Simulation summary

Sc2TiAl (space group P4/mmm) | r2SCAN meta-GGA | ωp: 3.09 eV | Fermi-surface rms average of vF: 3.51 ×10⁵ m/s | ρλ: 18.7 ×10⁻¹⁶ Ω m² | minimum unscreened plasma frequency: 2.84 eV | maximum plasma frequency: 3.54 eV | ρλ product along the best axis: 14.0 ×10⁻¹⁶ Ω m²
RaNiCm2O5 (space group Immm) | r2SCAN+U | size of the spin moment per nickel atom with spin-orbit interaction included: 1.62 Bohr magnetons | abs(ms) on Cm (SOC): 6.18 Bohr magnetons
Tl6AtBr5 (space group C2/m) | r2SCAN+rVV10 | enthalpy of formation: -0.86 eV per atom
KZr(HPO4)(PO4) (space group P2/c) | r2SCAN shifted to the HSE06 gap | refractive index extrapolated to infinite wavelength: 1.60 | high-frequency relative permittivity: 2.55 | refractive index at 589 nm: 1.61 | birefringence Δn at long wavelengths: 0.022 | birefringence (λ = 589 nm): 0.024 | Abbe no.: 52
Zr2Co2Cu (space group Immm) | r2SCAN meta-GGA | enthalpy of formation: -0.19 eV per atom
TiV2Sb (space group P42/mmc) | r2SCAN meta-GGA | V–V nearest-neighbor distance: 2.46 Å | Ti–Ti nearest-neighbor distance: 2.55 Å | Ti–Sb nearest-neighbor distance: 2.82 Å
NiPt2Zn (space group Cmmm) | r2SCAN meta-GGA | average volume per atom: 13.6 Å3/atom
ScTaPt2 (space group Amm2) | r2SCAN meta-GGA | DOS(EF): 0.63 per eV per atom
Ti7Co3 (space group P63mc) | r2SCAN meta-GGA | ε2^inter(0.5 eV): 101 | ε2^inter(0.75 eV): 74 | ε2^inter(1 eV): 43 | ε2^inter(1.25 eV): 40 | ε2^inter(1.5 eV): 36 | ε2^inter(2 eV): 28
Zr12TiIn3 (space group P4/mmm) | r2SCAN meta-GGA | unscreened Drude ħω_p: 2.67 eV | unscreened plasma energy (minimum over polarisation directions): 2.38 eV | first (lowest) plasmon energy: 15.92 eV | Q_LSP (−ε′/ε″) at 633 nm: 0.20 | solar absorptivity of the opaque material: 38 % | T_vis of a 10 nm film: 22 %
C14H28MnN2O12S2 (space group P-1) | r2SCAN+rVV10 | conduction-band effective mass at 3° from [1−10]: 1.0 m_e | conduction-band effective mass at 16° from [110]: 7.0 m_e | effective electron mass at 6° to the c direction: 22 m_e
RbCuCoSe3 (space group P21/m) | r2SCAN meta-GGA | CIELAB lightness: 68 | CIE a*: -3 | color parameter b*: 3 | CIE 1976 a,b chroma: 4